Computed values

## A-lanthanum oxide, substitutional Sb on the La site, charge +1, spin 1/2, about C3v symmetry, nucleus: O with 1 Sb at 1.99 Å and 3 La at 2.44 to 2.45 Å, 1.99 Å from the atom with the most spin
HSE06 results
remark: this charge is never the stable one
principal ¹⁷O hyperfine value (smallest in size): 4.93 MHz
principal ¹⁷O hyperfine value (middle in size): 4.93 MHz
principal ¹⁷O hyperfine value (largest in size): 5.66 MHz
core-polarization part of the isotropic ¹⁷O hyperfine coupling: -0.98 MHz

## ordered Hf₀.₅Zr₀.₅O₂ (space group Pc, No. 7), substitutional Ta on the Hf site next to a native O interstitial, polar orthorhombic phase, Hf and Zr in alternate (001) planes, charge -2, spin 1/2, about C1 symmetry, nucleus: O with 2 Zr at 2.01 to 2.17 Å and 1 Ta at 2.10 Å, 2.1 Å from the atom with the most spin
HSE06 results
principal ¹⁷O hyperfine value (smallest in size): 4.75 MHz
principal ¹⁷O hyperfine value (middle in size): 6.66 MHz
principal ¹⁷O hyperfine value (largest in size): -7.91 MHz
core-polarization part of the isotropic ¹⁷O hyperfine coupling: 1.81 MHz

## alpha-alumina (space group R-3c, No. 167), substitutional Zn on the Al site next to a H interstitial, charge +2, spin 1, about C1 symmetry, nucleus: O with 4 Al at 1.87 to 2.02 Å, 2.49 Å from the atom with the most spin
HSE06 results
principal ¹⁷O hyperfine value (smallest in size): 1.82 MHz
principal ¹⁷O hyperfine value (middle in size): 1.85 MHz
principal ¹⁷O hyperfine value (largest in size): -30.8 MHz
core-polarization part of the isotropic ¹⁷O hyperfine coupling: 8.98 MHz

## monoclinic hafnium oxide (space group P2₁/c, No. 14), substitutional Sc on the Hf site next to a vacancy on the O sublattice, charge 0, spin 1/2, on the O site with 3 Hf at a mean 2.08 Å, about C1 symmetry, nucleus: O with 3 Hf at 2.05 to 2.11 Å, 2.11 Å from the atom with the most spin
HSE06 results
principal ¹⁷O hyperfine value (smallest in size): -1.84 MHz
principal ¹⁷O hyperfine value (middle in size): -2.31 MHz
principal ¹⁷O hyperfine value (largest in size): -11.5 MHz
core-polarization part of the isotropic ¹⁷O hyperfine coupling: 1.33 MHz

## monoclinic zirconia, substitutional Pd on the Zr site, charge -1, spin 1/2, about C1 symmetry, nucleus: O with 1 Pd at 2.14 Å and 3 Zr at 2.16 to 2.27 Å, 2.14 Å from the atom with the most spin
HSE06 results
principal ¹⁷O hyperfine value (smallest in size): -6.50 MHz
principal ¹⁷O hyperfine value (middle in size): -6.72 MHz
principal ¹⁷O hyperfine value (largest in size): -16.1 MHz
core-polarization part of the isotropic ¹⁷O hyperfine coupling: 1.88 MHz

## quartz (silica) (space group P3₂21, No. 154), substitutional As on the Si site next to substitutional Ga on the Si site, charge +1, spin 1/2, about C1 symmetry, nucleus: O with 2 Si at 1.59 to 1.63 Å, 2.55 Å from the atom with the most spin
HSE06 results
remark: HSE06, which gave the structure, may spread the hole too far
principal ¹⁷O hyperfine value (smallest in size): 0.41 MHz
principal ¹⁷O hyperfine value (middle in size): 0.70 MHz
principal ¹⁷O hyperfine value (largest in size): -31.8 MHz
core-polarization part of the isotropic ¹⁷O hyperfine coupling: 8.68 MHz

## magnesium oxide (space group Fm-3m, No. 225), substitutional B on the Mg site next to substitutional Li on the Mg site, charge -1, spin 1/2, about Cs symmetry, nucleus: O with 5 Mg at 1.96 to 2.05 Å, 2.8 Å from the atom with the most spin, mean of 2 alike
HSE06 results
principal ¹⁷O hyperfine value (smallest in size): -36.2 MHz
principal ¹⁷O hyperfine value (middle in size): -36.2 MHz
principal ¹⁷O hyperfine value (largest in size): -48.7 MHz
core-polarization part of the isotropic ¹⁷O hyperfine coupling: 2.54 MHz

## beta-gallium oxide (space group C2/m, No. 12), substitutional C on the O site next to substitutional Ti on the Ga site, charge 0, spin 1/2, on the Ga site with 6 O at a mean 2.00 Å and the O site with 3 Ga at a mean 1.87 Å, about Cs symmetry, nucleus: O with 3 Ga at 1.87 to 2.08 Å and 1 Ti at 2.14 Å, 2.86 Å from the atom with the most spin, mean of 2 alike
HSE06 results
remark: this charge is never the stable one
principal ¹⁷O hyperfine value (smallest in size): -2.02 MHz
principal ¹⁷O hyperfine value (middle in size): -2.19 MHz
principal ¹⁷O hyperfine value (largest in size): -7.62 MHz
core-polarization part of the isotropic ¹⁷O hyperfine coupling: 1.07 MHz

## cubic yttrium oxide, substitutional Si on the Y site next to substitutional Zr on the Y site, charge +1, spin 1/2, on the Y site with 6 O at a mean 2.28 Å and the Y site with 6 O at a mean 2.28 Å, about C1 symmetry, nucleus: O with 3 Y at 2.25 to 2.28 Å and 1 Zr at 2.27 Å, 2.27 Å from the atom with the most spin
HSE06 results
remark: this charge is never the stable one
principal ¹⁷O hyperfine value (smallest in size): -7.87 MHz
principal ¹⁷O hyperfine value (middle in size): -8.26 MHz
principal ¹⁷O hyperfine value (largest in size): -21.4 MHz
core-polarization part of the isotropic ¹⁷O hyperfine coupling: 2.76 MHz

## hafnium silicate (space group I4₁/amd, No. 141), substitutional B on the Si site next to a H interstitial, charge +1, spin 1/2, about C1 symmetry, nucleus: O with 1 B at 1.42 Å and 2 Hf at 2.15 to 2.22 Å, 2.49 Å from the atom with the most spin
HSE06 results
principal ¹⁷O hyperfine value (smallest in size): 2.95 MHz
principal ¹⁷O hyperfine value (middle in size): 3.36 MHz
principal ¹⁷O hyperfine value (largest in size): -18.5 MHz
core-polarization part of the isotropic ¹⁷O hyperfine coupling: 5.76 MHz

## IGZO (space group P2/m, No. 10), substitutional Os on the Ga site, Ga and Zn ordered in rows, charge 0, spin 3/2, about Cs symmetry, nucleus: O with 2 Ga at 1.87 to 2.14 Å and 2 Zn at 1.98 Å, 3.63 Å from the atom with the most spin
HSE06 results
principal ¹⁷O hyperfine value (smallest in size): -5.76 MHz
principal ¹⁷O hyperfine value (middle in size): -5.80 MHz
principal ¹⁷O hyperfine value (largest in size): -8.24 MHz
core-polarization part of the isotropic ¹⁷O hyperfine coupling: 0.43 MHz